compound, space group, case, theory, remark, result
Ti3V2C5, C2/m, "(010) surface, 8.4 Å film", hybrid DFT (HSE06), -, D(E) averaged from about 0.2 eV below to about 0.2 eV above EF 0.187 states/eV per atom
BaSr3Pd, Cmc21, "(110) surface, 22.2 Å film", DFT (r2SCAN), doubtful: it includes the strain energy of another functional's geometry, surface energy σ 0.51 J m-2
double perovskite AlO₆Sr₂Ta, "Fm3̄m, cubic", "Ir_Ta center, 1 in every 4 substituted", revTPSS, -, total spin moment per cell 2 μB; maximum site-projected spin moment 1.066 μB
BW, "C2/c, monoclinic", -, DFT (r2SCAN), -, lattice constant a 3.163 Å; cell length b 8.455 Å; lattice constant c 3.094 Å
In₄NP₃, "P3m1, trigonal", "(112̄0)-oriented surface, d_slab = 4.0 Å", DFT (r2SCAN), -, EA 3.51 eV
Ga₅MgPt₄, "Cm, monoclinic", -, HSE12s+SOC, -, calculated band gap 0.00 eV
GeNb, "P2₁3, cubic", "(001)-oriented surface, d_slab = 15.3 Å", DFT (r2SCAN), -, surface energy σ 1.78 J m-2
C₅NbSi₃W, "P3m1, trigonal", "neutral Vac_Si center (site 3 of 3), 40-atom supercell", BEEF-vdW, -, D(E) averaged from about 0.4 eV below to about 0.4 eV above EF 0.333 states/eV per atom